BaSrAg3 [Cmcm], (021) surface, ending in Ag (out of BaAg) over Ba (out of BaAg) and Ag by r²SCAN => workfunction 3.14 eV
CrB-type YCo [Cmcm], (010) surface, ending in Y over Co by r²SCAN => workfunction 3.08 eV
Ag<sub>2</sub>ZnFeF<sub>7</sub> weberite, (101) surface plane, terminated by 2 F, with 2 F and AgZn<sub>2</sub>Fe beneath, from the bulk band edges by r²SCAN+U => electron affinity χ 5.10 eV
TaOI<sub>2</sub> [C2/m, #12], O monovacancy by HSE => transition level ε(2+/+) measured from the VBM 0.92 eV, transition level ε(2+/+) measured down from the CBM 0.76 eV
Mg<sub>2</sub>Pt<sub>3</sub>O<sub>8</sub> [C2/m, #12], Dy atom occupying a Pt lattice site, site 4h at 0 0.25 0.5 by HSE (remark: further charges may be stable; 4f levels left out) => transition level ε(0/-) measured from the VBM 0.48 eV, transition level ε(0/-) measured down from the CBM 2.56 eV
ZnCr<sub>2</sub>O<sub>4</sub> [Fd-3m, #227], (110) surface plane, terminated by half a layer of O, with half a layer of Cr, half a layer of O and ZnCrO<sub>2</sub> beneath by r²SCAN+U => local moment on the chromium atoms nearest the surface 2.14 μB
BaAl4 [I4/mmm], (001) surface, ending in half a plane of Ba over Al by r²SCAN => outward relaxation of surface Ba atoms relative to the slab center -0.13 Å
AgHg<sub>2</sub>BS<sub>4</sub> [Pmn2<sub>1</sub>, #31], Be atom occupying a B lattice site, in the growth that favours it most by r²SCAN with HSE06 band edges => energy of defect formation with the Fermi level at the gap centre 0.57 eV
α-SnS [Pnma, #62], Li atom occupying a Sn lattice site by HSE => transition level ε(0/-) measured from the VBM 0.00 eV, transition level ε(0/-) measured down from the CBM 1.18 eV
Sr<sub>4</sub>Nb<sub>2</sub>O<sub>9</sub> [P6<sub>3</sub>/m, #176], La atom occupying a Sr lattice site, site 2b at 0 0 0, in the growth that favours it most by r²SCAN with HSE06 band edges => energy of defect formation with the Fermi level at the gap centre -1.23 eV
Ta<sub>3</sub>Al<sub>2</sub>C [P4<sub>1</sub>32, #213], dilute O atom occupying a C lattice site by r²SCAN (remark: with a chemical potential of -1.62 eV for the replaced atom) => solution enthalpy referenced to the pure solute element -3.70 eV
high-temperature hexagonal BaAl<sub>2</sub>O<sub>4</sub>, O monovacancy, site 2c at 1/3 2/3 0.25 by r²SCAN with HSE06 band edges (remark: further charges may be stable; The perfect crystal gains by a distortion that a defect or a carrier set off in another calculation, so it is probably unstable at 0 K, and these numbers are for the undistorted form) => transition level ε(2+/+) measured from the VBM 2.72 eV, transition level ε(2+/+) measured down from the CBM 2.89 eV, transition level ε(+/0) measured from the VBM 3.25 eV, transition level ε(+/0) measured down from the CBM 2.36 eV
La<sub>2</sub>Rh<sub>3</sub>Au<sub>4</sub> [Fmmm, #69], Cu in dilute solid solution by r²SCAN (remark: it replaces Rh) => heat of solution ΔH<sub>sol</sub> at the solubility limit -0.18 eV, change in volume on solute incorporation -3.0 Å³ per solute atom
AlMoO4 [Cmmm], (311) surface, ending in O over O and AlMo by r²SCAN+U => local moment on the molybdenum atoms nearest the surface 0.38 μB
CaBi2Ta2O9 [Cmc21], F on O's site, site 4a at 0 0.33 0.43 by r²SCAN with HSE06 band edges (remark: further charges may be stable) => number of singly occupied orbitals in the +1 charge state 0.00, number of singly occupied orbitals in the 0 charge state 1
MgCd<sub>2</sub>ZnTe<sub>4</sub> [I-4, #82], (001) surface plane, terminated by half a layer of CdZn, with 2 Te beneath, from the bulk band edges by HSE => E<sub>vac</sub> − E<sub>VBM</sub> 6.08 eV
YScO3 [R-3], (0001) surface, ending in Sc over 3 O by r²SCAN => outward relaxation of surface Sc atoms relative to the slab center -0.42 Å
TiTeS [R-3m] by r²SCAN+rVV10 => Fermi-level density of states g(E<sub>F</sub>) in the presence of SOC 0.30 per eV per atom
InGa<sub>3</sub>O<sub>6</sub> [P-1, #2], Ga-on-In antisite defect, in the growth that favours it most by r²SCAN with HSE06 band edges => energy of defect formation with the Fermi level at the gap centre 0.01 eV
Mg<sub>3</sub>ZnO<sub>4</sub> [Cm, #8], Li atom occupying a Zn lattice site by r²SCAN with HSE06 band edges (remark: further charges may be stable) => emission bandwidth at room temperature for electron capture by a center of charge 0 0.66 eV
V<sub>4</sub>ZnGeC<sub>2</sub> [P-6m2, #187], (10-11) surface plane, V-terminated, with C beneath and, on the other side, Ge-terminated, with V and C beneath by r²SCAN => mean surface excess energy per unit area 2.18 J/m2, azimuthally averaged mean surface stress (tensile > 0) 1.4 N/m
Cu<sub>4</sub>SiP<sub>8</sub> [I4<sub>1</sub>/a, #88], self-trapped electron polaron by r²SCAN (remark: no self-trapped carrier was found) => trapping energy 0.00 eV
spinel CdSc<sub>2</sub>Se<sub>4</sub>, (100) surface plane, terminated by half a layer of Cd, with 2 Se beneath, from the bulk band edges by r²SCAN+rVV10 => E<sub>vac</sub> − E<sub>VBM</sub> 5.88 eV
MgIn2O4 [P4122], (001) surface, ending in half a plane of In over O, MgInO3, In, MgInO3, O, In and MgInO4, from the bulk band edges by HSE => electron affinity χ 4.05 eV